α-MoCl4 (C2/m): theory against experiment

Formation energy
- calculated, r²SCAN+U+rVV10: -1.027 eV/atom
- experiment: -504.2 kJ/mol, or -1.045 eV/atom (formation enthalpy, monoclinic, 298 K)